Calculations on Ti/Mo(110) (single adatom) with r²SCAN+rVV10 yield a nearest-neighbour distance to Mo at the saddle point for the most facile hop of 2.47 angstrom, an elevation above the unadsorbed surface's outermost atom at the activated state of the easiest hop of 1.98 angstrom, a Bader charge at the transition state for the most favourable hop of 0.77 e and an abs(ms) of the adatom from Hirshfeld partitioning, saddle point of the lowest-barrier hop of 1.19 μB.